Calculated properties

Within HSE06, Li₂RaGeTeSe₃ (Cm, No. 8) is found to have a ΔE_mix vs. I4̄2m Li₂RaGeSe₄ and I4̄2m Li₂RaGeTe₄ of 10.43 meV per atom.